HISS predicts that a near-interface V_O for SiO2 on polar 4H-SiC faces, model 3 (0.6 Å into the amorphous SiO2 from interface 2, the C face, (000-1), of 4H-SiC against SiO2, total charge 0, reaction: Si-C + H2O → Si-OH + H-C) (remark: one path at one site in one model; the bonds that change differ from those named; may include a change elsewhere in the stack; not checked against measurements) has an energy of the initial state relative to the neutral site alone and H2O in the gas of -0.17 eV, an energy of the transition state relative to the neutral site alone and H2O in the gas of 2.97 eV and an energy of the final state relative to the neutral site alone and H2O in the gas of -0.33 eV.

HISS gives interstitial F near the a-HfO2/a-InGaZn4O7 interface (6.1 Å into the amorphous InGaZn4O7 from interface 1, bonded to 1 In + 1 Zn at charge -1, Fermi level at the VBM of amorphous InGaZn4O7, against F2 molecules) (remark: one site in one model; not checked against measurements) a formation energy (charge -1) of 0.19 eV.

hybrid DFT (HSE06) gives Pd on Al's site in CuAu-ordered GaAlAs2 (P-4m2) (an ordered alloy, with the pure elements as reservoirs) (remark: a hybrid suits this metal reservoir poorly; not checked against measurements) a formation energy with Fermi level in mid gap of 2.28 eV, a most stable charge with Fermi level in mid gap of -1 e, a formation energy with Fermi level at valence band top (charge +1) of 2.27 eV, a formation energy with Fermi level at valence band top (charge 0) of 2.40 eV, a formation energy with Fermi level at valence band top (charge -1) of 3.20 eV and a formation energy with Fermi level at valence band top (charge -2) of 4.60 eV.

DD-r2SCAN gives a Zr_Si-S_O pair in low quartz (SiO2) (total magnetic moment 1 μB for q = -1 and 0 μB for q = -2) (remark: it has rearranged away from the named sites) a transition level above valence band (-1/-2) of 9.21 eV and a transition level below conduction band (-1/-2) of 1.37 eV.

r2SCAN+rVV10//rev-vdW-DF2 predicts that an adlayer of atomic F on Al-terminated NiAl(100) (1.0 nm² cell) (remark: not checked against measurements) has a mean formation energy per adsorbate (1.0 per nm², against F2(g)) of -5.11 eV, a mean formation energy per adsorbate (4.0 per nm², against F2(g)) of -5.03 eV, a mean formation energy per adsorbate (6.0 per nm², against F2(g)) of -5.03 eV, a mean formation energy per adsorbate (8.0 per nm², against F2(g)) of -4.99 eV, a mean formation energy per adsorbate (10.0 per nm², against F2(g)) of -4.98 eV and a mean formation energy per adsorbate (12.1 per nm², against F2(g)) of -4.94 eV.

harmonic transition-state theory on rev-vdW-DF2 gives the reaction H2* → 2 H* on Al/Co-terminated CoAl(110) precovered with 7.7 CH3 per nm² (periodic surface cell of 0.91 square nanometres) (remark: this method missed its lab check on clean surfaces' barriers; it may split as it lands) a log10 of the forward rate constant in s⁻¹ (200 °C) of -1.9, a log10 of the forward rate constant in s⁻¹ (300 °C) of 0.2 and a log10 of the forward rate constant in s⁻¹ (400 °C) of 1.6.

ωB97M-V/SMD//B3LYP-D4 gives the reaction S(O)2(OH)(OOH) + SiH(OH)2(SiH3) → H2SO4 + SiH(OH)2(OSiH3) in aqueous solution (1 M undissociated species in pure water, implicit solvent only) (remark: checked against only a few measurements) a Gibbs energy of reaction at 25 °C of -571.4 kJ/mol and an electronic energy of reaction of -579.2 kJ/mol.

r2SCAN + Kubo-Greenwood on PBEsol geometries gives W54B36N10 with an amorphous structure (melt-and-quench structure, atoms held fixed) (remark: this method missed its lab check on glasses; some light atoms bonded to each other; a learned potential made the glass) a residual resistivity of 178 μΩ cm.